First-principles data

## reaction Mo(acac)* → Mo(CH3C(O)CHC(CH2)O)* + H* on Mo(111), acac: acetylacetonate
harmonic transition-state theory on RPBE//rev-vdW-DF2 results
log10 k_fwd (s⁻¹) at 200 °C: 7.9
log10 k_fwd (s⁻¹) at 300 °C: 8.7
log10 k_fwd (s⁻¹) at 400 °C: 9.3
log10(k_rev/s⁻¹) at 300 °C, per site at unit coverages: 4.7